Rh5Ti in #65 (-2% uniaxial strain along [001]) was studied in DFT-r2SCAN, where its distance from titanium to the furthest atom in its first coordination sphere equals 2.700 angstrom and its average transverse strain equals 0.684 %.